Ru₂VTa (space group P4/mmm, tetragonal)
functional: PBE
density of states within about 0.2 eV of the Fermi energy: 0.959 states/eV per atom
mean Fermi velocity ⟨vF⟩: 3.533 10⁵ m/s

SnZrTe₄ (space group P2/m, monoclinic), two-dimensional crystal, 2L
functional: RPBE
remark: doubtful
density of states within about 0.2 eV of the Fermi energy: 0.326 states/eV per atom

vanadium(III) oxybromide (space group Pmmn, orthorhombic)
functional: LDA
density of states within about 0.2 eV of the Fermi energy: 0.820 states/eV per atom
spin polarisation of the electronic states near the Fermi level: 100 %
largest on-site spin moment: 2.108 μ_B

Sn (space group P63/mmc)
functional: rVV10
remark: doubtful
density of states within about 0.2 eV of the Fermi energy: 0.067 states/eV per atom

Hg₂Mg (space group C2/m, monoclinic), (001) surface, d_slab = 20.3 Å
functional: PBEsol
density of states within about 0.2 eV of the Fermi energy: 0.390 states/eV per atom

PtPdGe2 (space group Pmn21)
functional: PBEsol
density of states within about 0.2 eV of the Fermi energy: 0.254 states/eV per atom

Au₂Sc (space group I4/mmm, tetragonal), (001) surface, d_slab = 13.2 Å
functional: PBE
density of states within about 0.2 eV of the Fermi energy: 0.720 states/eV per atom

Pd2GeSi (space group Pmn21), (100) surface, 3.5 Å film
functional: PBEsol
density of states within about 0.2 eV of the Fermi energy: 0.422 states/eV per atom